First-principles data

Task: estimate the OFR2 result for Pd3Cu2Au3 (Amm2) (remark: doubtful: it includes the strain energy of another functional's geometry).
Answer: E_mix (ref. Pd₃Cu₅ and Pd₃Au₅, both Cmmm) -3.580 meV per atom